Computed values

At the MACE-MPA-0 (machine-learned potential) level, the (100) surface of tetragonal LaYSbO₂ (space group I4mm) (slab thickness = 5.9 Å) shows a surface energy of 0.70 J/m2. At the HISS level, the (001) surface of tetragonal Y-Ir-Ga compound YIr₄Ga₆ (space group I-42m) (slab thickness = 4.6 Å) (remark: doubtful: it includes the strain energy of another functional's geometry) shows a surface energy of 1.85 J/m2. At the GGA-PBEsol level, the (001) surface of orthorhombic iron nitride Fe₃N₂ (space group Pnma) (slab thickness = 16.5 Å) shows a surface energy of 2.12 J/m2. At the MS-PBEl level, the (010) surface of orthorhombic hafnium zirconium titanium nitride Hf₂ZrTiN₂ (space group Amm2) (slab thickness = 15.0 Å) (remark: doubtful: it includes the strain energy of another functional's geometry) shows a surface energy of 2.27 J/m2. According to r²SCAN, the (110) surface of cubic Hf-Cr-Ru-Al compound HfCrRuAl (space group F-43m) (slab thickness = 19.8 Å) has a surface energy of 2.42 J/m2. According to HSEsol, the (100) surface of CsKS (space group P4/nmm) (12.6 Å film) (remark: doubtful: it includes the strain energy of another functional's geometry) has a surface energy of 0.25 J/m2. At the DFT-LDA level, the (110) surface of cubic tin cobalt germanide SnCoGe (space group F-43m) (slab thickness = 6.2 Å) (remark: doubtful: it includes the strain energy of another functional's geometry) shows a surface energy of 1.22 J/m2. According to TM, the (100) surface of marcasite-type ruthenium dinitride (slab thickness = 8.1 Å) (remark: doubtful: it includes the strain energy of another functional's geometry) has a surface energy of 2.67 J/m2.